Q: What does r2SCAN ΔSCF on r2SCAN+rVV10 geometries give for a surface Hf atom (bonded to 6 O, and to Cl of the adsorbate; 1.4 Å below the adsorbate-free surface's top heavy atom) beside intact adsorbed SiMe2Cl2 on amorphous HfO2 with a surface OH density of 6.7 nm⁻² (surface coverage 0.84 nm⁻²) (remark: its lab check passed, but had no case like this; one small patch, and a learned potential made the glass; at best metastable, as a reacted form is lower; a bond of the surface opens; less sure for a transition metal in a compound)?
A: The EB(Hf 4f7/2) − EB(substrate Hf 4f7/2) is 0.71 eV, the initial-state contribution to the Hf 4f7/2 core-level shift relative to the substrate peak is 0.47 eV and the Hf 4f7/2 core-level shift from the substrate line (final-state part only) is 0.24 eV.

Task: estimate the RPBE on r2SCAN+rVV10 geometries result for a short-circuited Cr(001)/PbTiO3(001)/Cr(001) capacitor with a tetragonal P4mm film (16 cation planes thick, ending in TiO2 below and PbO above, bcc Cr strained to fit the film, abrupt single-domain model, polarized away from the top interface) (remark: the same calculation in HSE06 missed its lab check; sensitive to the k-mesh; carriers spilled into the film in r2SCAN+rVV10, so barriers and fields reflect a pinned band edge, not the interface).
Answer: Φn (P pointing away from the interface) -0.10 eV, electron barrier Φe at the interface with positive bound polarization charge -0.19 eV, Φp (P pointing away from the interface) 1.86 eV and depth of the valence-band maximum below the electrode Fermi level (P toward the interface) 1.94 eV

Q: What does HSE06 give for a Ti dopant on a Si site neighboring interstitial H in 4H-silicon carbide (quasi-cubic (k) Si site, total magnetic moment 1 μB for q = 0 and 0 μB for q = -1, metastable configuration for q = 0) (remark: one charge is never the lowest (negative U); such values missed their lab check)?
A: The Franck–Condon relaxation energy in charge state 0 after a vertical transition from charge state -1 is 0.37 eV, the Huang–Rhys S of the final charge state 0 after a vertical transition at the geometry of charge state -1 is 7.1, the effective vibrational energy ħΩ of the charge 0 state along the 0/-1 configuration coordinate is 45 meV, the Franck–Condon relaxation energy in charge state -1 after a vertical transition from charge state 0 is 0.50 eV, the Huang–Rhys S of the final charge state -1 after a vertical transition at the geometry of charge state 0 is 8.6 and the effective vibrational energy ħΩ of the charge -1 state along the 0/-1 configuration coordinate is 52 meV.

Task: estimate the r2SCAN on r2SCAN+rVV10 geometries result for reacted Pt(MeCp)Me3 (split into C3H9Pt (on Al) and C6H7 (on Al)) on bare Al(111) slab (surface coverage 0.91 nm⁻²) (remark: other products may be lower).
Answer: work function (WF) of the surface with the adsorbed species 3.56 eV

Q: What does r²SCAN give for an O atom (of a hydroxyl; neighbours Ga at 1.91 Å (which has 5 O), Ga at 1.96 Å (5 O); H at 0.986 Å; 0.99 Å from the defect) at interstitial H (charge -1; as a hydroxyl; nearest metals Ga at 2.4 Å, Ga at 2.5 Å, Ga at 2.5 Å, Ga at 2.7 Å and Ga at 2.8 Å) in In-Ga-O in the amorphous phase (In:Ga at. ratio 1:5) (remark: not checked against measurements; a learned potential made the glass; metals trap two of the electrons, and in HSE06 such forms are almost never as stable as charge +1; without the cell's charged background, about 0.2 eV higher per unit of positive charge; with the core hole its sign may differ)?
A: The initial-state contribution to the O 1s binding energy shift from the average over O atoms in the defect-free film is 0.69 eV and the initial-state ΔBE(O 1s) vs. the same atom without the defect is 0.92 eV.

Q: What does optB88-vdW//rev-vdW-DF2 give for the reaction Cu(Me-amd)* → Cu* + Me-amd* on Al-terminated θ-CuAl2(001) precovered with 2.2 Me-amd per nm² (1.83 nm² cell, Me-amd: N,N'-dimethylacetamidinate) (remark: the same calculation in rev-vdW-DF2 missed its lab check on clean surfaces' barriers; the surface itself rearranges; it may split as it lands; the layer has a lower arrangement that the search missed; the saddle has no imaginary mode on a rigid slab)?
A: The forward activation barrier from the adsorbed reactant is 0.00 eV.

Task: estimate the r²SCAN result for an O atom (bonded to 2 Ga and 1 Zn; 3.38 Å from the defect) at interstitial H (charge +1; as a hydroxyl; nearest metals Ga at 2.3 Å, Ga at 2.4 Å, Ga at 2.7 Å, Ga at 2.9 Å and Ga at 3.0 Å) in Ga-Zn-O in the amorphous phase (Ga:Zn at. ratio 5:1) (remark: not checked against measurements; a learned potential made the glass; without the cell's charged background, about 0.2 eV higher per unit of positive charge; with the core hole its sign may differ).
Answer: initial-state contribution to the O 1s binding energy shift from the average over O atoms in the defect-free film -0.10 eV and initial-state ΔBE(O 1s) vs. the same atom without the defect 0.12 eV

Q: What does HSE06 on r2SCAN+rVV10 geometries give for monolayer Ga2O3 in the α-In2Se3 structure (octahedral-metal form with centred middle anion (AbCaB), at the polar phase's lattice) (remark: not checked against measurements)?
A: The energy relative to the polar form is 159.86 meV per 5-atom cell.

Task: estimate the r²SCAN result for He at a vacancy trap on the Si sublattice of titanium monosilicide (Pnma) (He adjacent to 3 Ti).
Answer: Bader charge on He -0.13 e and volume of the He atom's Bader basin 5.6 Å³

Task: estimate the PBEsol result for an α-In2Se3-type monolayer of GaInSe3 (Se-Ga-Se-In-Se from the bottom) (the polar form is the one with its fourfold metal below, uniform polarization reversal at fixed lattice) (remark: not checked against measurements).
Answer: switching barrier from the polar form 377.42 meV per 5-atom cell and backward polarization reversal barrier from the reversed form 24.87 meV per 5-atom cell

Task: estimate the RPBE result for Pb segregated at the Σ5 (210)[001] symmetric tilt grain boundary in bcc Mo (Γ = 1/0.89 atoms/nm²) (remark: only its sign in r2SCAN was checked against measurements).
Answer: free-surface minus interface segregation energy per solute atom (Rice-Wang, negative = embrittling), with the solute at its as-cleaved surface site -1.94 eV

Q: What does r2SCAN on HSE06 geometries give for substitutional Al neighboring substitutional Mg in diamond (carbon) (net charge +1, S = 1 spin state, roughly trigonal (C_3v))?
A: The N↑ − N↓ summed over all Al atoms is 0.00 electrons, the N↑ − N↓ summed over all C atoms is 1.91 electrons and the N↑ − N↓ summed over all Mg atoms is 0.09 electrons.

Task: estimate the HSE06 on r2SCAN geometries result for an O atom (neighbours Ga at 1.86 Å (which has 4 O), Zn at 2.08 Å (4 O), In at 2.15 Å (6 O), In at 2.42 Å (6 O); 2.62 Å from the defect) at an O vacancy holding one H (charge +1; as H on metal; the missing O was bonded to 1 In and 2 Ga; nearest metals Ga at 1.8 Å, In at 2.3 Å, Zn at 2.8 Å, Zn at 2.8 Å and Zn at 3.1 Å) in amorphous In-Ga-Zn oxide (In:Ga:Zn = 1:2:1) (remark: such values missed their lab check; a learned potential made the glass; the sign means little, as η is near 1).
Answer: ¹⁷O quadrupole coupling C_Q (eQV_zz/h) -3.02 MHz and η (EFG) 0.94

Q: What does PBEsol on r2SCAN geometries give for a knocked-on aluminum atom in aluminum antimonide (F-43m) (PKA coordinated by 4 Sb, 144-atom supercell, 0 K, recoil direction [-1 0.15 0.55], 46° from the direction to a bonded neighbor, impact parameter 1.2 Å with the Sb atom 5.0 Å ahead, single trajectory, PKA energy 20.6 eV) (remark: not checked against measurements)?
A: The max. PE over trajectory frames (perfect lattice taken as zero) is 15.15 eV.

Q: What does optB88-vdW//rev-vdW-DF2 give for HCOOH adsorbed on Rh(100) (remark: the same calculation in rev-vdW-DF2 missed its lab check on binding energies)?
A: The Gibbs adsorption energy within the harmonic approximation at 200 °C and 10 Pa is 0.35 eV, the Gibbs adsorption energy within the harmonic approximation at 300 °C and 10 Pa is 0.59 eV and the Gibbs adsorption energy within the harmonic approximation at 400 °C and 10 Pa is 0.82 eV.

Task: estimate the r²SCAN result for niobium carbide (Fm-3m) (under uniaxial tension along [111], all other stress components relaxed) (remark: past the first instability in r2SCAN).
Answer: transverse strain along [1-10] at 27.5% tensile strain -5.2 %, transverse strain along [1-10] at 30% tensile strain -5.8 %, transverse strain along [1-10] at 32.5% tensile strain -6.4 %, transverse strain along [1-10] at 35% tensile strain -7.0 %, transverse strain along [1-10] at 37.5% tensile strain -7.7 % and transverse strain along [1-10] at 40% tensile strain -8.6 %

Q: What does r²SCAN give for Si at the fcc Cu Σ27(115)[1-10] symmetric tilt grain boundary (Γ = 1/1.00 atoms/nm²) (remark: only its sign was checked against measurements)?
A: The Rice-Wang change in cleavage work per impurity atom (negative when embrittling), impurity at its minimum-energy site on either cleaved surface is -0.28 eV and the segregation-induced change in ideal work of fracture per unit area, solute at its most stable site on either fracture surface is -0.05 J/m².

Q: What does HSE06 give for a V_O–F complex near the o-Hf0.5Zr0.5O2(100)/a-SiO2 interface (distance from interface 1 into the amorphous SiO2: 5.7 Å) (remark: one site in one model; not checked against measurements)?
A: The detachment energy of fluorine as a free atom, with the charge state staying at 0 is 4.48 eV and the binding energy (positive if bound) relative to a free F atom (Fermi level at the CBM of orthorhombic Hf0.5Zr0.5O2) is 4.85 eV.

Q: What does rev-vdW-DF2 give for Pd in place of one Mo atom 2.4 Å below the Si-terminated Mo3Si(110) surface (remark: this method missed its lab check on pure metals)?
A: The substitution energy E_sub (Pd on the Mo site, elemental solid reference states) is 0.87 eV and the seg. energy (ref. like site at depth 4.1 Å, negative favors this site) is -0.38 eV.

Q: What does HSE06 give for a Ga dangling bond with three N back-bonds where Mg replaces the Ga, near the Si3N4/GaN interface on the polar faces (0.6 Å from the Si3N4/Ga-face GaN(0001) interface (interface 1), on the GaN side) (remark: one site in one model; a hybrid's energy for a metal is a doubtful reference; not checked against measurements)?
A: The passivation reaction energy (negative if exothermic) exchanging atoms with hcp Mg and α-Ga (Fermi level at mid-gap of GaN) is -0.54 eV.

Q: What does r²SCAN give for Ge_Si at the 60° perfect dislocation in silicon (Fd-3m) (Burgers vector 1/2⟨110⟩, line along ⟨110⟩, glide plane (111), core structure: glide set, with a 5/7 ring and its core atoms paired along the line, one defect per 15.4 Å of line)?
A: The distance between germanium and its closest atom in the bulk, charge 0 is 2.39 Å, the Löwdin charge of Ge in the bulk, charge state 0 is -0.08 e and the V_rel in bulk (charge state 0) is 2.2 Å³.

Task: estimate the PBEsol result for aluminum and vanadium co-doped Hf0.5Zr0.5O2, monoclinic P21/c polymorph, 9.38% and 9.38% of cation sites respectively (fully relaxed, single Hf13Zr13Al3V3O64 SQS).
Answer: ⟨ε^S⟩, static relative permittivity 21.5, lowest principal clamped static permittivity ε^S 16.9, intermediate principal clamped static permittivity ε^S 22.9 and highest principal component of the static clamped-strain permittivity 24.8

Q: What does HSE06 on r2SCAN geometries give for the O atom (of those within 4 Å) whose 1s level changes most at an O vacancy (charge +2) in non-crystalline In–Ga–Zn oxide with [In]:[Ga]:[Zn] = 5:1:6 (remark: such values missed their lab check; a learned potential made the glass; some sites aren't minima in HSE06; some sites include a lasting rearrangement of the glass)?
A: The mean abs(C_Q) of ¹⁷O over 28 sites is 3.40 MHz, the 28-site minimum of the magnitude of C_Q = eQV_zz/h for O-17 is 1.00 MHz, the largest absolute ¹⁷O quadrupole coupling constant C_Q among 28 sites is 6.14 MHz, the site-to-site variation in the absolute ¹⁷O quadrupole coupling constant C_Q (1σ, 28 sites) is 1.44 MHz, the average magnitude of C_Q = e²qQ/h for ¹⁷O over the 3 sites with a bonding environment of 2 In and 1 Zn is 4.63 MHz and the mean magnitude of the nuclear quadrupole coupling constant C_Q of ¹⁷O over the 3 sites bonded to 4 In is 2.69 MHz.

Task: estimate the r2SCAN on r2SCAN+rVV10 geometries result for a surface O atom (bonded to Si, and to Ge of the adsorbate; 0.1 Å above the adsorbate-free surface's top heavy atom) beside the adsorbed product of the step O-Ge(OMe)3* + Sb(SiMe3)3 → O-Ge(OMe)2(Sb(SiMe3)2)* + SiMe3(OMe) (earlier: Ge(OMe)4 binds at O-H and loses OMe as MeOH) on hydroxylated α-cristobalite SiO2(101) (single silanols, 4.9 OH/nm²) (surface coverage 0.61 nm⁻²) (remark: the product may have lower forms; less sure, as electrons probably drifted into a level that the hole pulls down).
Answer: atoms-in-molecules (AIM) charge on O with the core vacancy present and its charge counted -0.84 e

Q: What does PBE0-D3(BJ) on r2SCAN+rVV10 geometries give for the reaction Ge-Ge + NH3 → Ge-NH2 + H-Ge of one molecule with one Ge-Ge bond in GeSe in the amorphous state (at one 2.5 Å bond picked for a low transition state and for a low product, with the attacked Ge bonded to 3 Se and 1 Ge, and the leaving Ge to 4 Ge at angles of 82°, 107° and 112° to the bond) (remark: a learned potential made the glass)?
A: The computed HOMO–LUMO gap at Γ of the initial molecule-free cell is 1.97 eV, the computed Eg (supercell, Γ, pre-reaction complex) is 2.01 eV, the computed supercell bandgap at the Γ point in the transition state is 2.12 eV and the computed band gap Eg of the simulation cell (Γ point, product) is 2.11 eV.

Task: estimate the LAK on r2SCAN geometries result for an O atom (bonded to 2 In, 1 Ga and 1 Zn at 1.89 to 2.23 Å) in non-crystalline In–Ga–Zn oxide with [In]:[Ga]:[Zn] = 4:1:1 (no defects, quench #7) (remark: such values missed their lab check; a learned potential made the glass).
Answer: ¹⁷O quadrupole coupling C_Q (eQV_zz/h) -1.77 MHz

Task: estimate the HSE06 result for a Si DB backed by three O atoms near the Si0.75Ge0.25(001)/SiO2 interface, Si0.75Ge0.25 strained to Si (3.6 Å into the amorphous SiO2 from interface 2, total charge 0, reaction: Si-H + H2S → Si-SH + H2) (remark: one path at one site in one model; the products have a lower arrangement; not checked against measurements).
Answer: relative energy of the final state (zero = neutral passivated site alone + H2S gas) 0.13 eV

Q: What does B3LYP-D4/C-PCM give for the first TS of acid hydrolysis of the Ge–Se bond of GeH2(OH)–SeGeH3 (GeSe cluster model) with H3O⁺ in aqueous solution (3 further explicit waters, etchant at 1 mol/L, associative path; at this point: 4 H transfers)?
A: The length of the Ge–Se bond to the leaving group is 2.482 Å and the absolute value of the imaginary frequency is 37 cm-1.

Q: What does RPBE on rescaled r2SCAN geometries give for interstitial H in Ta5N6 (P63/mcm) (in equilibrium with H2 at 1 bar, compound phases excluded) (remark: not checked against measurements; the real crystal is probably full of vacancies, unlike this ideal one)?
A: The log₁₀ ceq (dissolved H atoms per host atom, T = 100 °C) is -17.4, the log₁₀ ceq (dissolved H atoms per host atom, T = 400 °C) is -11.4 and the log₁₀ ceq (dissolved H atoms per host atom, T = 800 °C) is -8.6.

Task: estimate the PBEsol result for the band of the antisymmetric Al-C stretch of CH3 bonded to Al (one mode per cell) at the reacting site after the step O-SiMe3* + AlMe3 → O-AlMe2* + SiMe4 (earlier: SiMe3(NMe2) binds at O-H and loses NMe2 as HNMe2) on hydroxylated α-Al2O3(0001) surface with 15.3 bridging OH groups per nm² (lateral cell size 1.4 nm²) (remark: such values missed their lab check in r2SCAN+rVV10; the product may have lower forms; less sure, as it couples to atoms that were held).
Answer: harmonic vibrational wavenumber ν̃ 576 cm-1

Q: What does r2SCAN+rVV10 with HSE06 band edges give for a Bi dopant on an Al site in Al4Sb3As (P-43m) (ordered structure, atoms exchanged with the bulk elements) (remark: not checked against measurements)?
A: The defect formation energy at mid-gap is 1.80 eV and the most stable charge state with the Fermi level at midgap is 0.00 e.

Task: estimate the LAK on r2SCAN geometries result for an O atom (bonded to 4 In; 2.88 Å from the defect) at an O vacancy holding one H (charge +1; as H on metal; the missing O was bonded to 4 In; nearest metals In at 2.0 Å, In at 2.4 Å, In at 2.5 Å, In at 2.7 Å and Zn at 3.1 Å) in In-Zn-O in the amorphous phase (In:Zn at. ratio 5:1) (remark: such values missed their lab check; a learned potential made the glass; the sign means little, as η is near 1).
Answer: ¹⁷O quadrupole coupling C_Q (eQV_zz/h) 2.54 MHz